DFT results

Sr$_2$AuZn$_4$Ga$_3$ (space group P$\bar{4}$m2) by DFT (r2SCAN) (remark: metallic, and in good metals electrons carry most of the heat) → ratio of bulk to shear moduli (K/G) 2.41, longitudinal sound velocity 3.74 km/s, S-wave velocity V$_S$ 1.93 km/s, average sound speed v$_{avg}$ 2.17 km/s, Debye temperature T$_D$ 236 K, κ$_L$,min 0.57 W/(m K)
Eu$_3$Rh (space group Pnma) by DFT (r2SCAN) (remark: metallic, and in good metals electrons carry most of the heat) → ratio of bulk to shear moduli (K/G) 2.19, longitudinal sound velocity 2.56 km/s, S-wave velocity V$_S$ 1.36 km/s, average sound speed v$_{avg}$ 1.52 km/s, Debye temperature T$_D$ 145 K, κ$_L$,min 0.30 W/(m K)